r2SCAN meta-GGA predicts that Sc₃Te (space group No. 63) has a resistivity times mean free path along worst axis of 59.9 ×10⁻¹⁶ Ω m² and a spin polarisation of current of 22 %.
r2SCAN meta-GGA gives ScCo₂RhB (space group No. 123) a resistivity times mean free path along worst axis of 43.0 ×10⁻¹⁶ Ω m².
r2SCAN meta-GGA predicts that C14 VBe₂ has a resistivity times mean free path along worst axis of 18.1 ×10⁻¹⁶ Ω m².
r2SCAN meta-GGA gives Y₃Pt₄In₄ (space group No. 71) a resistivity times mean free path along worst axis of 28.9 ×10⁻¹⁶ Ω m².
r2SCAN meta-GGA gives ZrNb2Mo2 (space group Cmcm) a resistivity times mean free path along worst axis of 10.0 ×10⁻¹⁶ Ω m².
r2SCAN meta-GGA predicts that HfTi3Pd2 (space group P4mm) has a resistivity times mean free path along worst axis of 17.5 ×10⁻¹⁶ Ω m².
r2SCAN meta-GGA predicts that Tm₃Fe₄Ge₄ (space group No. 71) has a resistivity times mean free path along worst axis of 46.0 ×10⁻¹⁶ Ω m².
r2SCAN meta-GGA predicts that Ni₇InGe₂ (space group No. 139) has a resistivity times mean free path along worst axis of 18.6 ×10⁻¹⁶ Ω m².